Formula	Symmetry	System	Method	Remark	Result
PtSnGe	Cmce	-	r²SCAN	-	formation enthalpy -0.28 eV/atom
Mn3Fe	Pmmm	(110) surface	r²SCAN	on (110), N next to Mn, H to Fe and Mn	r²SCAN co-adsorption energy of adjacent NH3 fragments -1.79 eV
Na2HfMoO6	P-31c	-	r²SCAN	-	incompressibility 73 GPa
Rh5Pd2	R-3m	-	GGA-PBEsol	-	incompressibility 266 GPa